Zr6PdSb (#200), on the lattice of Ti6PdSb by rSCAN (remark: doubtful) => near-Fermi-level density of states (DOS, window half-width ≈ 0.2 eV) 0.503 states/eV per atom
Al7P3Bi2Sb2 (#160) by PBEsol => second-order elastic constant C44 25.95 GPa, ν_VRH 0.285, longitudinal sound velocity v_l (polycrystalline) 4.716 km s⁻¹, transverse wave speed c_T in a polycrystalline solid 2.585 km s⁻¹, elastic Debye temperature θ_D 290.2 K
K2AlTlTe4 (#121) by PBEsol => V/N 32.6 A^3/atom
Ru10SiGe (C2/m) by PBEsol (remark: doubtful: the cell and its end members may not have kept one structure) => E_mix (ref. Ru5Si and Ru5Ge, both Cmmm) 1.533 meV per atom
Nb4Co (#69) by r²SCAN => wavenumber of the lowest-lying optical phonon at the Brillouin zone centre (negative if imaginary) 81.33 cm⁻¹
CsSrAs (#129) by PBEsol => wavenumber of the lowest-lying optical phonon at the Brillouin zone centre (negative if imaginary) 30.96 cm⁻¹
H3SBr (#160), -1.5% uniaxial strain along [1-100] by rVV10 => ΔE vs. the undeformed cell 0.246 meV per atom, stress along the uniaxial loading direction (positive for tension) -0.333 GPa
Mg2Zn2SSe3 (#25) by TASK => calculated energy band gap 3.63 eV
GaAl5As5Sb (#156) by PBEsol => V/N 23.8 A^3/atom
InGa2Se2 (#160) by PET-OMat-S (machine-learned potential) (remark: without LO-TO splitting) => highest optical phonon frequency at Γ 158 cm⁻¹
NaAgCdPbO4 (#82) by revTPSS => near-Fermi-level density of states (DOS, window half-width ≈ 0.4 eV) 0.521 states/eV per atom
TaWN2 (#36) by PBEsol => near-Fermi-level density of states (DOS, window half-width ≈ 0.2 eV) 0.409 states/eV per atom, shear modulus (VRH average) 214.7 GPa, Hill-averaged Young's modulus 542.9 GPa, ν_VRH 0.264, longitudinal sound velocity v_l (polycrystalline) 6.526 km s⁻¹, transverse wave speed c_T in a polycrystalline solid 3.694 km s⁻¹